| formula | system | method | remark | result |
|---|---|---|---|---|
| amorphous In-Zn oxide (In:Zn = 2:1) | O atom (bonded to 3 In and 1 Zn at 2.05 to 2.27 Å), defect-free, quenched sample 4 | r²SCAN | such values missed their lab check; a learned potential made the glass | ¹⁷O QCC (C_Q) 3.64 MHz; electric field gradient asymmetry parameter 0.84 |
| amorphous In-Ga-Zn oxide (In:Ga:Zn = 2:3:1) | O atom (bonded to 1 In and 2 Ga; 2.33 Å from the defect) at an O vacancy (charge +2; the missing O was bonded to 4 In; nearest metals In at 2.2 Å, In at 2.4 Å, In at 2.6 Å, Ga at 2.7 Å and In at 2.8 Å) | HSE06 on r²SCAN geometries | such values missed their lab check; a learned potential made the glass | ¹⁷O QCC (C_Q) 4.72 MHz |
| amorphous oxide with a metal composition of In:Ga:Zn = 2:1:2 | O atom (bonded to 1 In and 3 Zn; 3.10 Å from the defect) at interstitial H (charge -1; as a hydroxyl; nearest metals In at 2.6 Å, In at 2.6 Å, Zn at 2.8 Å, In at 2.9 Å and Zn at 3.1 Å) | HSE06 on r²SCAN geometries | such values missed their lab check; a learned potential made the glass; it may ionize in a larger cell; metals trap two of the electrons, and in HSE06 such forms are almost never as stable as charge +1 | ¹⁷O QCC (C_Q) 4.29 MHz |
| amorphous InGaZnO4 generated with a cooling rate of 270 K/ps | O atom (bonded to 1 In and 2 Ga; 2.46 Å from the defect) at an O vacancy with one H 3.6 Å away (charge -1; as H on metal; the missing O was bonded to 2 In and 1 Ga; the metals nearest to the vacant site are Zn at 1.5 Å, In at 1.9 Å, Zn at 2.1 Å, Zn at 2.6 Å and Ga at 3.0 Å) | LAK on r²SCAN geometries | such values missed their lab check; a learned potential made the glass; metals trap two of the electrons, and in HSE06 such forms are almost never as stable as charge +1; includes a lasting rearrangement of the glass | ¹⁷O QCC (C_Q) 4.29 MHz |
| amorphous oxide with a metal composition of In:Ga:Zn = 1:4:1 | O atom (bonded to 3 Ga; 3.29 Å from the defect) at interstitial H (charge +1; as a hydroxyl; nearest metals Ga at 2.5 Å, Ga at 2.5 Å, Ga at 2.8 Å, Ga at 2.8 Å and In at 3.0 Å) | LAK on r²SCAN geometries | such values missed their lab check; a learned potential made the glass | ¹⁷O QCC (C_Q) 5.00 MHz |
| amorphous oxide with a metal composition of In:Ga:Zn = 1:2:1 | O atom (bonded to 1 In and 2 Ga at 1.82 to 2.10 Å) (the 2nd highest in coupling of 3 such), pristine, quenched model 5 | HSE06 on r²SCAN geometries | such values missed their lab check; a learned potential made the glass | ¹⁷O QCC (C_Q) 5.71 MHz |
| amorphous GaZnO_x (Ga/Zn = 1/2) | O atom (bonded to 4 Zn; 3.02 Å from the defect) at an O vacancy with one H 3.9 Å away (charge -1; as H on metal; the missing O was bonded to 4 Zn; the metals nearest to the vacant site are Zn at 1.6 Å, Zn at 1.8 Å, Zn at 1.9 Å, Zn at 2.1 Å and Zn at 2.9 Å) | r²SCAN | such values missed their lab check; a learned potential made the glass; it may ionize in a larger cell; metals trap two of the electrons, and in HSE06 such forms are almost never as stable as charge +1; the sign means little, as η is near 1 | ¹⁷O QCC (C_Q) -2.44 MHz; electric field gradient asymmetry parameter 0.90 |
| amorphous InZnO_x (In/Zn = 1/1) | O atom (bonded to 2 In and 2 Zn at 1.90 to 2.19 Å), pristine, quenched model 5 | r²SCAN | such values missed their lab check; a learned potential made the glass | ¹⁷O QCC (C_Q) 1.71 MHz; electric field gradient asymmetry parameter 0.65 |